DFT results

With DFT-HSE06, we obtain for InTi<sub>2</sub>C (R3m, #160) an electronic density of states near the Fermi level (within about 0.2 eV) of 0.220 states/eV per atom and a Fermi-surface average of v<sub>F</sub> of 5.922 10⁵ m/s.

With DFT-PBEsol, we obtain for TaRh<sub>2</sub> (Cmcm, #63) ((010) in-plane biaxial strain of -2.4%) a V/N of 14.4 Å³ per atom.

With DFT-r2SCAN, we obtain for NiZnSi (Imma, #74) a V/N of 13.8 Å³ per atom.

With PBEsol+D3(BJ), we obtain for Cu2PbTe3 (Imm2) a calculated energy band gap of 0.00 eV.

With DFT-r2SCAN, we obtain for TiMnCoSn (F-43m, #216) a formation energy per atom of -0.15 eV per atom.

Calculations on Ba<sub>3</sub>Zn<sub>3</sub>SbAs<sub>2</sub>H<sub>3</sub> (R3, #146) with WC yield a formation energy per atom of -0.79 eV per atom.

With r2SCAN+rVV10, we obtain for CaZrHf2O7 (C2) (+1% biaxial strain in the (001) plane) a V/N of 15.3 Å³ per atom.

With DFT (LDA), we obtain for V<sub>2</sub>Ru (P-3m1, #164) a V/N of 12.7 Å³ per atom.